| compound | space group | functional | result |
|---|---|---|---|
| V2Au2Al3Ga | Fmmm | PET-MAD-S 1.6 (machine-learned potential) | G_Hill 70.94 GPa; aggregate Young's modulus Y (VRH) 183.2 GPa; polycrystalline Poisson's ratio ν (Hill average) 0.291; polycrystalline longitudinal sound velocity 5.154 km s⁻¹; transverse acoustic velocity v_T in polycrystalline form 2.797 km s⁻¹; Debye temperature Θ_D from the average sound velocity 378.4 K |
| UHf2O6 | C2/m | MACE-MPA-0 (machine-learned potential) | G_Hill 53.53 GPa; aggregate Young's modulus Y (VRH) 142.5 GPa; polycrystalline Poisson's ratio ν (Hill average) 0.331; polycrystalline longitudinal sound velocity 4.898 km s⁻¹; transverse acoustic velocity v_T in polycrystalline form 2.462 km s⁻¹; Debye temperature Θ_D from the average sound velocity 337.6 K |
| Cd2HgZnS4 | Cm | MACE-MPA-0 (machine-learned potential) | G_Hill 17.85 GPa; aggregate Young's modulus Y (VRH) 48.19 GPa; polycrystalline Poisson's ratio ν (Hill average) 0.349; polycrystalline longitudinal sound velocity 3.860 km s⁻¹; transverse acoustic velocity v_T in polycrystalline form 1.857 km s⁻¹; Debye temperature Θ_D from the average sound velocity 213.1 K |
| Cs2SI2Br4 | I4/mmm | PET-MAD-S 1.6 (machine-learned potential) | G_Hill 5.36 GPa; aggregate Young's modulus Y (VRH) 13.91 GPa; elastic stiffness constant C11 19.40 GPa; elastic stiffness constant C12 5.60 GPa; elastic stiffness constant C13 9.77 GPa; elastic stiffness constant C33 14.12 GPa |